{"formula": "popovite (Cu5O2(AsO4)2)", "case": "transition: Néel", "xc": "HSE06 fit to orders", "HSE06 Weiss constant from a fit to ordered spin states [K]": -14}